Computed values

At the vdW-DF2 level, HCl adsorbed on bare RuAl(110) (coverage 1.00 per nm², intact) (remark: the same calculation in r2SCAN+rVV10 missed its lab check; at best metastable, as a reacted form is lower in r2SCAN+rVV10) shows an adsorbate binding energy Eb (more negative = stronger binding) of -0.23 eV.

According to HSE06 hybrid DFT, S replacing As (S_As) in CuAu-ordered Ga0.5Al0.5As (an ordered alloy) (remark: a less sure level; may be too deep; this method missed its lab check) has a charge-state transition level (0/+) referenced to the VBM of 1.80 eV and a charge-state transition level (0/+) under the CBM of 0.05 eV.

At the LAK on r2SCAN geometries level, an O atom (bonded to 4 In; 3.50 Å from the defect) at an O vacancy (charge 0; the missing O was bonded to 4 In; nearest metals In at 1.8 Å, In at 2.2 Å, In at 2.3 Å, In at 2.5 Å and In at 3.7 Å) in amorphous indium gallium zinc oxide with an atomic ratio of In:Ga:Zn = 5:1:3 (remark: such values missed their lab check; a learned potential made the glass) shows an oxygen-17 quadrupolar coupling C_Q of -0.42 MHz.

According to r2SCAN on r2SCAN+rVV10 geometries, a surface Mg atom (bonded to 4 O, and to F and C of the adsorbate; 0.1 Å above the adsorbate-free surface's top heavy atom) beside reacted CF2 (split into CO (with O from the slab, on Mg) and 2 × F (on Mg)) on bare MgO(100) (coverage 0.71 per nm²) (remark: other products may be lower) has a ground-state Bader charge of Mg of 1.68 e and a Bader charge of Mg with the core hole (hole charge included) of 2.28 e.

According to r2SCAN+rVV10 with HSE06 band edges, interstitial Ta in 1T-HfS2 [P-3m1] (remark: a lower state may be missing; unreliable, as a larger cell changes the relaxation energy greatly) has a dFC (hole capture, initial charge state +2) of 0.33 eV.

According to harmonic transition-state theory on optB88-vdW//rev-vdW-DF2, the H2O* + I* → HI* + OH* step on the (100) surface of CoSi with mixed Co/Si termination (remark: the same calculation in rev-vdW-DF2 missed its lab check on barriers) has a log₁₀(k1/s⁻¹), forward step, per site with θ = 1 for each adsorbed reactant, T = 200 °C of 6.8, a log₁₀(k1/s⁻¹), forward step, per site with θ = 1 for each adsorbed reactant, T = 300 °C of 7.8, a log₁₀(k1/s⁻¹), forward step, per site with θ = 1 for each adsorbed reactant, T = 400 °C of 8.5 and a common logarithm of the rate constant of the back reaction in s⁻¹ per site, at 300 °C and unit coverages of 12.4.

At the r2SCAN+rVV10//rev-vdW-DF2 level, the reaction CpH* → (Cp)* + H* on W(110) (remark: the same calculation in rev-vdW-DF2 missed its lab check) shows a barrier height from the adsorbed reactant to the transition state of 0.24 eV and an Ea,app (from the gas-phase reactant) of -2.73 eV.

At the HSE06 on r2SCAN+rVV10 geometries level, vacancy-compensated Be-doped ZrO2 (monoclinic, P21/c) with 3.12% Be on cation sites and 1.56% vacancies on O sites (stress-free, one quasi-random Zr31BeO63 cell) (remark: not checked against measurements) shows a calculated band-gap energy (counting any defect levels) of 5.16 eV.

At the rev-vdW-DF2 level, cyclo[CCHCHCHCH] adsorbed on Al/Rh-terminated RhAl(110) (remark: this method missed its lab check) shows a formation energy with CH4(g) and H2(g) as reference states of 5.82 eV.

According to detailed balance with unit sticking on optB88-vdW//rev-vdW-DF2, chd adsorbed on Si-terminated C54-TiSi2(111) (chd: 1,3-cyclohexadiene) (remark: the same calculation in rev-vdW-DF2 missed its lab check on binding energies) has a log₁₀ of the desorption rate coefficient in s⁻¹ at 200 °C of 9.7, a log₁₀ of the desorption rate coefficient in s⁻¹ at 300 °C of 11.1 and a log₁₀ of the desorption rate coefficient in s⁻¹ at 400 °C of 12.2.

According to PBE0-D3(BJ)//ωB97X-D3(BJ), the gas-phase ion-pair formation e⁻ + LaH(vinyl)2 → LaH(vinyl)⁺ + C2H3⁻ + e⁻ (remark: not checked against measurements) has a minimum energy thermochemically required for the reaction at 0 K of 7.94 eV.

At the HISS + transition-state theory with a kT/h prefactor level, a threefold-coordinated Ga with a dangling bond, bonded to two As and one O, near the interface of Al2O3 on the Ga-terminated GaAs(001) surface (0.8 Å into the GaAs from interface 1, the upper cation-terminated (001) face of GaAs against Al2O3, total charge 0, reaction: Ga-H → H in one of that atom's back bonds) (remark: one path at one site in one model; not checked against measurements) shows a common logarithm of the forward rate coefficient in s⁻¹, with zero-point correction, at 125 °C of -13.0, a common logarithm of the forward rate coefficient in s⁻¹, with zero-point correction, at 400 °C of -2.2, a log10 of the reverse-reaction rate per second with zero-point vibrational energy correction, 125 °C of 8.7 and a log10 of the reverse-reaction rate per second with zero-point vibrational energy correction, 400 °C of 10.6.

According to optB88-vdW//rev-vdW-DF2, the elementary step NH3* → NH2* + H* on NH-covered Mo(110) with 7.1 preadsorbed NH per nm² (1.12 nm² cell) (remark: not checked against measurements; the layer rearranges into a lower form than its reference; the layer has a lower arrangement that the search missed; the search may have missed a lower arrangement of the layer) has a ΔEr (each adsorbed species calculated separately) of -0.82 eV.

According to PBEsol on r2SCAN+rVV10 geometries, a t-ZrO2 (100) slab in vacuum (P42/nmc, 8 cation layers) (indexed on a 3.6 × 3.6 × 5.2 Å cell, with 2 × (O replaced by 2 F) on each face per 37 Å² cell) (remark: not checked against measurements; rough, as the bare film leaves this phase) has a reaction energy ΔEr of the pristine film with HF, releasing H2O, per O replaced by 2 F (negative if favourable) of -1.871 eV.

According to r2SCAN meta-GGA, N in an interstitial position (N_i) in wurtzite ZnO (charge +3, atom: N with 2 O at 1.28 Å, part of the defect) (remark: metastable, as the same atoms form a lower defect) has a ground-state Bader charge of N of 0.51 e.

At the HSE06 on r2SCAN geometries level, an O atom (of a hydroxyl; neighbours Zn at 2.04 Å (which has 4 O), In at 2.10 Å (4 O); H at 0.992 Å; 0.99 Å from the defect) at interstitial H (charge -1; as a hydroxyl; nearest metals Zn at 2.6 Å, Ga at 2.7 Å, In at 2.7 Å, Zn at 2.8 Å and Ga at 2.8 Å) in InGaZnO4 in the amorphous state (remark: such values missed their lab check; a learned potential made the glass; metals trap two of the electrons, and in HSE06 such forms are almost never as stable as charge +1) shows an oxygen-17 quadrupolar coupling C_Q of 6.57 MHz and an EFG asymmetry parameter η of 0.56.

At the RPBE//PBE0-D3(BJ) level, the gas-phase reaction Hf(N(CH3)2)4 → Hf(N(CH3)2)3 + N(CH3)2 (remark: not checked against measurements) shows a reaction enthalpy ΔrH at T = 298 K of 323.1 kJ/mol.

According to B2GP-PLYP-D3(BJ)//ωB97X-D3(BJ), SnCl(CO)⁻ formation by electron attachment to gas-phase SnCl2(CO) with loss of a neutral chlorine atom (remark: not checked against measurements) has a minimum energy thermochemically required for the reaction at 0 K of 2.46 eV.

At the r2SCAN + Boltzmann transport level, epsilon-NiIn [P6/mmm] (remark: this method missed its lab check) shows a ρph along the a axis at 673 K of 58.6 micro-ohm cm, a c-axis phonon-limited resistivity at 673 K of 8.41 micro-ohm cm and an average electrical resistivity over crystal directions at 673 K, phonon scattering only of 19.6 micro-ohm cm.

At the r2SCAN+rVV10 level, the ligand transfer F* + Hacac → acac* + HF, which hands acac to a top Si atom (originally bonded to 3 O and 1 F) on α-cristobalite SiO2(101) slab with a surface concentration of 4.9 F atoms per nm² (1.63 nm² cell) (remark: not checked against measurements; the product has a lower form) shows an energy of reaction between the separated reactants and the separated products of 0.88 eV and a desorption energy of the product molecule of 0.55 eV.

At the optB88-vdW//rev-vdW-DF2 level, the reaction Ir(cod)(Cp)* → Ir(cyclo[CCH2CH2CHCHCH2CH2CH])(Cp)* + H* on Ir(211) (cod: 1,5-cyclooctadiene) (remark: the same calculation in rev-vdW-DF2 missed its lab check) shows a barrier height from the adsorbed reactant to the transition state of 0.40 eV and an Ea,app (from the gas-phase reactant) of -1.84 eV.

According to HSE06 on r2SCAN+rVV10 geometries, the nonpolar orthorhombic Pbcn polymorph of HfO2 at an Sm cation fraction of 6.25% and a compensating O-vacancy site fraction of 1.56% (stress-free, one quasi-random Hf30Sm2O63 cell) (remark: not checked against measurements; 4f levels left out) has a calculated band-gap energy (counting any defect levels) of 5.37 eV.

At the RPBE level, C at the asymmetric 52.2° grain boundary (3 -4 0)/(2 -11 10) (Σ75) in fcc Rh (lowest arrangement found, 1.85 solute atoms per nm²) (remark: not checked against measurements) shows a mean solute segregation energy relative to the most stable bulk Rh site (negative for binding) of -0.62 eV.

According to HSE06 hybrid DFT, Cu_Zr in free-standing monolayer 1T-ZrS2 (remark: such values missed their lab check) has a charge-state transition level (2-/-) referenced to the VBM of 1.42 eV, a charge-state transition level (2-/-) under the CBM of 0.63 eV and a vacuum-aligned ε(-1/-2) of -5.69 eV.

According to rev-vdW-DF2//r2SCAN+rVV10, the reaction Y* + 3 F* + HNMe2(g) → Y vacancy + YF2(NMe2)(g) + HF(g) at a top Y atom (originally bonded to 8 F) on (010)-oriented YF3 surface (1.66 nm² cell) (remark: r2SCAN+rVV10 missed its lab check on which materials etch) has an energy of the overall reaction per atom removed of 6.93 eV.

According to transition-state theory on optB88-vdW//r2SCAN+rVV10 (no better than guessing on published processes), the initial uptake of tricarbonyl(trimethylenemethane)ruthenium after the inhibitor pyridine (100 Pa; a full layer wherever it stays) on clean Mo(110) surface versus an a-SiO2 surface with 4.1 OH groups per nm² (precursor at 10 Pa) (remark: r2SCAN+rVV10 missed its lab check on sticking probabilities; first steps on ideal surfaces, not a film's selectivity; one patch of a glass that a learned potential made; the limits are for a further step that takes 1 s or no time; the reference surface relaxed to a lower form; the slab has a lower form; this approach missed its lab check on selectivity; uptake on Mo(110) may be too high) has a lower bound on log10(r_uptake on Mo(110) / r_uptake on SiO2) at 250 °C of -20.5, a lower bound on log10(r_uptake on Mo(110) / r_uptake on SiO2) at 350 °C of -17.4, an upper limit of log10(R_Mo(110)/R_SiO2) for uptake at 250 °C of -18.3 and an upper limit of log10(R_Mo(110)/R_SiO2) for uptake at 350 °C of -13.5.

According to collision-limit rate theory on PBE0-D3(BJ)//ωB97X-D3(BJ), the gas-phase silylation ScCl3 + SiH2Cl2 → Sc(SiHCl2)Cl2 + HCl (remark: not checked against measurements; no saddle was found, and the real rate may be far lower; a second search found a slower path, over a saddle) has a log10 of an upper limit on the rate constant (cm³ molecule⁻¹ s⁻¹) at 100 °C in the high-pressure limit of -29.9, a log10 of an upper limit on the rate constant (cm³ molecule⁻¹ s⁻¹) at 200 °C in the high-pressure limit of -25.7, a log10 of an upper limit on the rate constant (cm³ molecule⁻¹ s⁻¹) at 300 °C in the high-pressure limit of -22.9 and a log10 of an upper limit on the rate constant (cm³ molecule⁻¹ s⁻¹) at 400 °C in the high-pressure limit of -20.9.

At the ωB97M-V//PBE0-D3(BJ) level, the gas-phase reaction Si2Cl6 + H2O → Si(SiCl3)Cl2(OH) + HCl (remark: not checked against measurements; the barrier from the reactants' complex may be much higher) shows a single-step enthalpy barrier at 298 K from separated reactants of 61.2 kJ/mol, a GTS − ΣG(separated reactants) at 298 K and 1 bar, one step of 105 kJ/mol, a GTS − ΣG(separated reactants) at 500 K and 1 bar, one step of 135 kJ/mol and a GTS − ΣG(separated reactants) at 700 K and 1 bar, one step of 164 kJ/mol.

At the HSE06 on r2SCAN geometries level, an O atom (bonded to 1 In and 2 Ga; 2.95 Å from the defect) at interstitial H (charge -1; as a hydroxyl; nearest metals Zn at 2.5 Å, Ga at 2.6 Å, In at 2.8 Å, In at 2.9 Å and In at 3.0 Å) in amorphous In-Ga-Zn oxide (In:Ga:Zn = 2:3:1) (remark: such values missed their lab check; a learned potential made the glass; metals trap two of the electrons, and in HSE06 such forms are almost never as stable as charge +1; includes a lasting rearrangement of the glass) shows an oxygen-17 quadrupolar coupling C_Q of 5.12 MHz.

According to r2SCAN on HSE06 geometries, Al replacing Sn (Al_Sn) in tetragonal rutile SnO2 (charge +1, spin 1, about C1 symmetry, nucleus: Al with 6 O at 1.84 to 2.10 Å, part of the defect, 2.09 Å from the atom with the most spin) (remark: the isotropic part lacks core polarization) has a ²⁷Al isotropic hyperfine coupling constant of -13.3 MHz and a ²⁷Al dipolar hyperfine coupling b (A∥ = a_iso + 2b) of -0.34 MHz.

At the r2SCAN with HSE06 band edges level, Se replacing O (Se_O) in corundum (Al2O3) (remark: a charge may not be stable; an unsure finite-size correction; the carriers may be the host's own; the host's gap may be too narrow) shows a charge-state transition level (5+/6+) referenced to the VBM of 0.21 eV and a charge-state transition level (5+/6+) under the CBM of 7.90 eV.

According to DFT (PBEsol), zb-GaN:Mg,Si with Mg on 16.7% and Si on 16.7% of cation sites (stress-free, one quasi-random Ga32Mg8Si8N48 cell) (remark: not checked against measurements) has an a lattice parameter of 4.471 Å.